Q: What does DFT-PBEsol give for RhSc3S6 (space group R-3)?
A: The harmonic mean of the directional hole effective masses is 0.374 m_e, the VRH shear modulus G is 46.55 GPa, the isotropic Young's modulus in the Voigt–Reuss–Hill (VRH) scheme is 115.4 GPa, the elastic stiffness coefficient c11 is 125.1 GPa, the elastic stiffness coefficient c12 is 36.99 GPa and the elastic stiffness coefficient c13 is 54.58 GPa.